{"formula": "tetragonal lead titanate", "case": "Rh on the Ti site", "xc": "r2SCAN with HSE06 band edges", "remark": "a charge may not be stable; a lower state may be missing", "q_min (lowest stable charge state) [e]": -3}
{"formula": "ordinary carbon-carbon bond near the boundary between SiO2 and the polar faces of the 4H polytype of SiC (model 4)", "case": "1.1 Å into the 4H-SiC from interface 1, the Si face, (0001), of 4H-SiC against SiO2, total charge +1, reaction: among the atoms of C-H-C, a step that breaks C-H and forms C-C and O-H", "xc": "HSE06", "remark": "one path at one site in one model; a more direct path may be much lower; not checked against measurements", "forward activation energy [eV]": 1.25}
{"formula": "rutile titanium dioxide", "case": "Co on the Ti site, total spin moment of 1 μB in the 0 charge state and 2 μB in the -1 charge state, with a metastable structure in the -1 charge state", "xc": "r2SCAN", "remark": "the same atoms are lower as another defect; a lower electronic state was found; depends on the cell's size; the host also self-traps holes; such energies were too low in their lab check", "vertical optical ionization energy, hole to the valence band, initial charge state 0 [eV]": 1.57}
{"formula": "Li-doped CdTe (F-43m, 4.5×10²⁰ cm⁻³, 3.12% of Cd sites substituted)", "case": "ordered neutral dopants, r2SCAN+rVV10 lattice parameters of the pristine host, spin-orbit coupling neglected", "xc": "HSE06 on r2SCAN geometries", "remark": "not checked against measurements", "Fermi energy below the valence band edge for jellium doping of the pure host to the same hole density [eV]": 0.133}
{"formula": "SiH2Cl2 adsorbed on a free monolayer of MoSe2", "case": "coverage 0.66 per nm², intact", "xc": "r2SCAN+rVV10", "energy cost of deforming the surface to its adsorbed geometry [eV]": 0.00, "adsorbate distortion energy [eV]": 0.00, "interaction energy of the deformed adsorbate and surface [eV]": -0.32, "dispersion component of the adsorption energy from the nonlocal correlation functional [eV]": -0.24, "adsorption ΔZPE [eV]": 0.01, "highest harmonic vibrational frequency of the adsorbate [1/cm]": 2274}
{"formula": "a free-standing (001) film of 6 cation layers cut from monoclinic (P21/c) Hf0.5Zr0.5O2", "case": "Hf and Zr in alternate planes, 2×1 cell, bare, doped with 1 Ba for Hf and 1 O vacancy per 53 Å² cell, dopants in the outermost cation layer at the face with the lower vacuum level before doping", "xc": "one-shot HSE06 on r2SCAN+rVV10 orbitals and geometries", "remark": "not checked against measurements; includes a lasting rearrangement of the host", "solution energy per barium atom from rock-salt BaO, releasing monoclinic HfO2 [eV per Ba]": -1.680}
{"formula": "A-lanthanum oxide", "case": "Sb on the La site, total spin moment of 1 μB in the -1 charge state and 0 μB in the -2 charge state, with a metastable structure in the -1 charge state", "xc": "r2SCAN", "remark": "one charge is never the lowest (negative U); the host also self-traps holes; such energies were too low in their lab check", "photon energy of vertical emission on hole capture at charge -2, if radiative [eV]": 1.66, "vertical optical ionization energy, hole to the valence band, initial charge state -1 [eV]": 4.03}
{"formula": "gaseous Zr(NH2)3(NMe2)", "case": "name: triamido(dimethylamido)zirconium", "xc": "G0W0@ωB97X-D3(BJ)//ωB97X-D3(BJ)", "remark": "not checked against measurements", "electron binding energy of occupied level 7, numbered downward from the highest with degenerate levels taken together [eV]": 13.0, "electron binding energy of occupied level 8, numbered downward from the highest with degenerate levels taken together [eV]": 13.8, "electron binding energy of occupied level 9, numbered downward from the highest with degenerate levels taken together [eV]": 15.0, "electron binding energy of occupied level 10, numbered downward from the highest with degenerate levels taken together [eV]": 15.5, "electron binding energy of occupied level 11, numbered downward from the highest with degenerate levels taken together [eV]": 15.5, "electron binding energy of occupied level 12, numbered downward from the highest with degenerate levels taken together [eV]": 15.6}
{"formula": "TiSi2", "sg": "Fddd", "case": "interstitial C next to a vacancy of Si, with a the shortest axis and c the longest", "xc": "r2SCAN", "relaxation volume V_rel calculated with a supercell of 192 lattice sites [Å^3]": -1.4, "nearest defect atom–Si distance [Å]": 1.92, "C defect to vacant-site-center distance [Å]": 1.73, "Bader charge on the C point-defect atom [e]": -2.54}
{"formula": "Si(CH2CH3)(CH3)3 + Zn(C2H5)2 → Si(CH2CH3)2(CH3)2 + Zn(C2H5)(CH3) (gas-phase ligand exchange)", "xc": "PBE0-D3(BJ)//ωB97X-D3(BJ)", "remark": "not checked against measurements", "singlet TS enthalpy relative to isolated reactants (T = 298 K) [kJ/mol]": 197.4}
{"formula": "luzonite-type AlAs4Ga3", "case": "Bi on the Ga site, chemically ordered alloy", "xc": "DD-RSH-CAM", "zero-phonon line for electron capture in charge state +1 [eV]": 0.97, "reorganization energy for electron capture by the q = +1 defect [eV]": 0.13, "average phonon energy ⟨ħω⟩ for electron trapping at a defect of charge +1 [meV]": 29, "lower limit on the Huang–Rhys factor for electron capture by a center of charge +1": 4.5, "classical nonradiative multiphonon (NMP) barrier for electron capture in charge state +1 [eV]": 1.34, "emission peak energy for radiative electron capture in charge state +1 [eV]": 0.84}
{"formula": "polar orthorhombic (Pca21) HfO2 with Ti on 6.25% of the cation sites", "case": "clamped to the polar phase's (001) plane at 0% biaxial strain, in its own lowest orientation, one quasi-random Hf30Ti2O64 cell", "xc": "r2SCAN", "remark": "not checked against measurements", "shortest edge length of the pseudo-cubic unit cell [Å]": 5.011, "length of the middle pseudocubic axis [Å]": 5.046, "longest pseudocubic lattice parameter [Å]": 5.242}